Computed values

## SrSn$_4$SeS$_4$ (Imm2, No. 44)
r2SCAN meta-GGA results
remark: doubtful: the cell and its end members may not have kept one structure
mixing energy relative to SrSn$_4$Se$_5$ and SrSn$_4$S$_5$ in the Immm structure: -2.061 meV per atom